hybrid DFT (HSE06) predicts that an As-on-O substitution in monoclinic ZrO₂ (charge +2, spin 1/2, on the O site with 3 Zr at a mean 2.09 Å, about C1 symmetry, nucleus: Zr with 6 O at 2.03 to 2.34 Å and 1 As at 2.86 Å, 2.86 Å from the atom with the most spin) (remark: this charge is never the stable one; the isotropic part is numerically unsure by about 3 MHz; the isotropic part lacks core polarization) has an isotropic component of the ⁹¹Zr hyperfine tensor of -39.7 MHz.